Ni3P, slab model of the (001) surface, ~10 Å thick, outermost Ni replaced by Co by PBEsol+DMFT → largest long-lived d-shell local moment in the paramagnetic state 0.789 Bohr magnetons, largest instantaneous d-shell magnetic moment 1.514 Bohr magnetons, effective mass enhancement 1.978
CaMnOS [No. 36], V_S⁰ center, 32 atoms/cell by PBEsol+DMFT (remark: not the ground state) → largest long-lived d-shell local moment in the paramagnetic state 4.828 Bohr magnetons, largest instantaneous d-shell magnetic moment 4.846 Bohr magnetons